Compound, System, Method, Remark, Result
SiCl4* → SiCl3* + Cl* on Rh(111), -, rev-vdW-DF2, this method missed its lab check; the saddle is mainly another motion than the bond's breaking, E_a from the adsorbed reactant 0.29 eV; transition-state energy referenced to the vapour-phase reactant -0.26 eV
dissociation of adsorbed Ru(cyclo[CH2CHCHCHCHCH])(CO)3 into Ru(CO)3* and cyclo[CH2CHCHCHCHCH]* on Ru(10-15), -, optB88-vdW//rev-vdW-DF2, the same calculation in rev-vdW-DF2 missed its lab check, E_a from the adsorbed reactant 0.32 eV
Al–H bond cleavage AlH* → Al* + H* on the Al/Ni-terminated (110) face of NiAl, -, r²SCAN+rVV10//rev-vdW-DF2, the same calculation in rev-vdW-DF2 missed its lab check, E_a from the adsorbed reactant 0.68 eV
CH3NC(CH3)NCHO* → CH3NC(CH3)NCO* + H* on Cu(111), -, r²SCAN+rVV10//rev-vdW-DF2, the same calculation in rev-vdW-DF2 missed its lab check, E_a from the adsorbed reactant 1.25 eV
reaction IrCp(CO)2* → Ir(cyclo[CCHCHCHCH])(CO)2* + H* on Ir(211), -, r²SCAN+rVV10//rev-vdW-DF2, the same calculation in rev-vdW-DF2 missed its lab check; a pose with a barely broken bond is lower; it probably has a faster way to split, E_a from the adsorbed reactant 0.69 eV
reaction Mo((CH3)3CN)(NH3)* → Mo((CH3)3CN)(NH2)* + H* on Mo/N-terminated β-Mo2N(001), -, r²SCAN+rVV10//rev-vdW-DF2, the same calculation in rev-vdW-DF2 missed its lab check; the program warned about an electronic state, E_a from the adsorbed reactant 0.32 eV
the reaction SiH4* → SiH3* + H* on Mo(110) precovered with 8.0 O per nm², 1.12 nm² cell, r²SCAN+rVV10//rev-vdW-DF2, "the same calculation in rev-vdW-DF2 missed its lab check on clean surfaces' barriers; the layer rearranges into a higher form than its reference, and a lower one may exist; an adsorbed state may be short-lived; it may split as it lands; the top lies below the separated reactants or products", E_a from the adsorbed reactant 0.02 eV
reaction Al(C2H5)(MeCp)* → Al(C2H5)* + (MeCp)* on Al/Sc-terminated Al3Sc(111), -, optB88-vdW//rev-vdW-DF2, the same calculation in rev-vdW-DF2 missed its lab check, E_a from the adsorbed reactant 0.11 eV
reaction C2* → 2 C* on Al-terminated θ-CuAl2(001), -, RPBE//rev-vdW-DF2, the saddle has no imaginary mode on a rigid slab, E_a from the adsorbed reactant 2.04 eV
"decomposition SiH3F* → SiH3* + F* over Si-terminated PtSi(011), indexed with b < a < c", -, optB88-vdW//rev-vdW-DF2, the same calculation in rev-vdW-DF2 missed its lab check, E_a from the adsorbed reactant 0.62 eV; transition-state energy referenced to the vapour-phase reactant 0.31 eV
CNH* → NH* + C* on Al/Rh-terminated RhAl(110), -, r²SCAN+rVV10//rev-vdW-DF2, the same calculation in rev-vdW-DF2 missed its lab check, E_a from the adsorbed reactant 1.97 eV
"transfer of one H atom from adsorbed cyclo[CH2CH2CH2CH2CH2CH] to the surface, giving cyclo[CH2CH2CH2CH2CHCH]*, on the silicon-terminated (110) facet of Mo3Si", -, rev-vdW-DF2, this method missed its lab check, E_a from the adsorbed reactant 1.17 eV
COOH_ads → CO2_ads + H_ads on silicon-terminated tetragonal WSi2(112), -, optB88-vdW//rev-vdW-DF2, the same calculation in rev-vdW-DF2 missed its lab check, E_a from the adsorbed reactant 0.16 eV
reaction MoH2Cp2* → MoH2(cyclo[CCHCHCHCH])(Cp)* + H* on Si-terminated tetragonal MoSi2(112) precovered with 15.7 Si per nm², 1.65 nm² cell, RPBE//rev-vdW-DF2, "the surface itself rearranges; the layer rearranges into a lower form than its reference; an adsorbed state may be short-lived; the barrier may be far too high, as the path may not begin at the reactant's lowest pose; the search may have missed a lower arrangement of the layer; the layer is metastable", E_a from the adsorbed reactant 2.38 eV
SiH3Cl* → SiH2Cl* + H* on Si-terminated TiSi(210) (b < c < a), -, optB88-vdW//rev-vdW-DF2, the same calculation in rev-vdW-DF2 missed its lab check, E_a from the adsorbed reactant 0.16 eV; transition-state energy referenced to the vapour-phase reactant -1.18 eV
the reaction H2O* → OH* + H* on Si-terminated MnP-type RhSi(011) (axes b < a < c), -, RPBE//rev-vdW-DF2, -, E_a from the adsorbed reactant 0.37 eV; transition-state energy referenced to the vapour-phase reactant 0.10 eV
the reaction Ta(NH3)F4* → TaF4* + NH3* on N-terminated ε-TaN(10-11), -, rev-vdW-DF2, "this method missed its lab check; the barrier may be too low, as DFT didn't follow the whole path", E_a from the adsorbed reactant 0.66 eV
reaction AlCpCl2* → AlCpCl* + Cl* on Al-terminated Al3Ti(110), -, RPBE//rev-vdW-DF2, -, E_a from the adsorbed reactant 0.13 eV; transition-state energy referenced to the vapour-phase reactant -0.77 eV
"cleavage of iodine from surface-bound SiHI, with SiH and I both staying adsorbed, on C54-TiSi2(111) terminated by silicon", -, rev-vdW-DF2, this method missed its lab check, E_a from the adsorbed reactant 0.41 eV
decomposition of chemisorbed or physisorbed Ir(C2H5)F5 to surface-bound Ir(C2H4)F5 and H on Al/Ir-terminated IrAl(110), -, optB88-vdW//rev-vdW-DF2, "the same calculation in rev-vdW-DF2 missed its lab check; the path may rise further; only an estimate, as no saddle converged; further bonds break past the saddle", E_a from the adsorbed reactant 0.16 eV
the reaction SiHCH3* → SiCH3* + H* on Si-terminated CoSi2(111), -, RPBE//rev-vdW-DF2, "the barrier may be too low, as DFT didn't follow the whole path", E_a from the adsorbed reactant 0.81 eV
the reaction Co(CO)* → Co* + CO* on Al/Co-terminated CoAl(110), -, rev-vdW-DF2, this method missed its lab check; the program warned about an electronic state, E_a from the adsorbed reactant 0.06 eV
the reaction iPr-amd* → CH3CH(CH3)NC(CH3)NC(CH3)CH3* + H* on Co/Si-terminated CoSi(100), "iPr-amd: N,N'-diisopropylacetamidinate", RPBE//rev-vdW-DF2, -, E_a from the adsorbed reactant 1.09 eV